First-principles data

Within r²SCAN+rVV10, tetragonal CaMnC (P4_2/nnm) is found to have a net magnetic moment of 0.00 μB per atom.
Within r²SCAN+rVV10, I-Cu2WSe4 is found to have a shear modulus of 19 GPa and a Young's modulus of 48 GPa.
Within HSE06+D3, CuAlTeSe (Cc) is found to have a net magnetic moment of 0.00 μB per atom.
A (11-22)-oriented surface of hexagonal KZnBi (P-6m2) was studied in RPBE (remark: relaxed again to a c axis 7% longer than its try's), where its adsorption energy of CO by RPBE equals -0.12 eV, its adsorption energy of COOH by RPBE equals -0.19 eV and its adsorption energy of CO less that of COOH by RPBE equals 0.07 eV.
Within HSE06, cinnabar HgTe is found to have a theoretical band gap of 0.96 eV. As measured, HgTe (phase not stated) has a band gap of 0.0 eV (zero-gap material).
A (1 0 1)-oriented surface of tetragonal AgCuCdSiTe4 (I-4) (another cut) was studied in r²SCAN+rVV10, where its surface energy equals 0.48 J/m².
Within B3LYP, triclinic Pb7GaZr8O24 (P1) (remark: the magnetic order is undecided) is found to have a net magnetic moment of 0.03 μB per atom.
Within r²SCAN, a (1 0 0)-oriented surface of orthorhombic Ga16Al16SbAs31 (Fmm2) is found to have a surface energy of 0.77 J/m².
Within r²SCAN, trigonal Mo2AlGe3 (P3_212) is found to have a shear modulus of 130 GPa and a Young's modulus of 313 GPa.
The (10-10) surface of NdNi3Ga2 (P-62m) was studied in r²SCAN (remark: on (10−10), with the saddle 0.61 eV below the gas), where its barrier to splitting gaseous H2S in r2SCAN equals 0.00 eV.
triclinic Ba7SrGe8O24 (P1) was studied in HSE06, where its net magnetic moment equals 0.00 μB per atom.
cubic Pb2Y2O7 (Fd-3m) was studied in r²SCAN, where its bulk modulus equals 158 GPa.
usovite (Ba2CaMgAl2F14) was studied in r²SCAN+rVV10, where its elongation of the equilibrium shape equals 1.28, its flatness of the equilibrium shape equals 1.12, its share of the equilibrium shape on its main form of face equals 60 %, its mean surface energy of the equilibrium shape equals 0.69 J/m², its formation energy of a 5 nm particle equals -4.044 eV per atom and its sphericity of the equilibrium shape equals 0.876.
Within r²SCAN+rVV10, monoclinic MoGa31Sb24As8 (Cm) is found to have a density of 5.57 g/cm³, an energy above competing phases of 55 meV/atom, a cohesive energy of 3.20 eV/atom and a states at Fermi level of 0.00 per eV per atom.
Within r²SCAN, a (1 1 2)-oriented surface of orthorhombic EuMg2Ag (Cmcm) is found to have a surface energy of 0.79 J/m².
Nb was studied in r²SCAN, where its formation energy equals 0.00 eV per atom.